First-principles data

We ran HSE06 + one-dimensional multiphonon theory on the V_{N}-Ti_{Si} associate in β-silicon nitride in P6_3/m, no. 176 (on the N site with 3 Si neighbours at a mean 1.73 Å, net spin 0 μB at charge -1 and 1 μB at charge -2, in a metastable form at charge -2) (remark: other routes probably dominate; depends on where the coupling is taken; such values missed their lab check badly, and real capture can be far faster) and found that its electron capture cross-section σn at 300 K via direct multiphonon emission, defect charge q = -1 before capture is 3.8e-23 cm², its electron capture cross-section σn at 150 K via direct multiphonon emission, defect charge q = -1 before capture is 4.2e-24 cm², its electron capture cross-section σn at 450 K via direct multiphonon emission, defect charge q = -1 before capture is 1.5e-22 cm², its electron capture coefficient Cn at 300 K by direct multiphonon capture, initial charge state -1 is 5.3e-16 cm³/s and its thermal activation energy of σn near 300 K, electron capture at q = -1 is 0.08 eV.
We ran rev-vdW-DF2//r²SCAN+rVV10 on the reaction O(surface) + Cl2(g) → 2 Cl(surface) + 1/2 O2(g) on initially bare α-MoO3(010), after replacing 3.1 O per nm² by 2 Cl each (1.29 nm² cell) (remark: not checked against measurements; a rebuilt layer, which a real surface needn't reach; the slab may be too thin) and found that its mean energy change of the reaction on going from zero to this coverage is 0.67 eV.
We ran DD-RSH-CAM on Ca on Zn's site in MgZnSe2 in P-4m2 (an ordered alloy) and found that its d_min(Ca–Se), q = +2 is 2.74 angstrom, its displacement of Ca from the lattice site in charge state +2 is 1.57 angstrom, its d_min(Ca–Se), q = 0 is 2.73 angstrom and its displacement of Ca from the lattice site in charge state 0 is 0.01 angstrom.
We ran rev-vdW-DF2 on an ordered monolayer of the silanetriol C8H20O3Si (O-H* + R-Si(OH)3 → O-Si(OH)2R* + H2O, R = octyl) on α-Al2O3(1-102) (hydroxylated, terminal OH 4.1/nm², bridging OH 4.1/nm²) (4.11 molecules per nm², 1 per cell) (remark: this kind of calculation missed its lab check; such changes were mostly too negative; the silanes aren't cross-linked; protons moved, so the layer isn't quite the equation's product) and found that its ΔWF upon coating (vacuum-level offset, band bending not included) is 0.90 eV.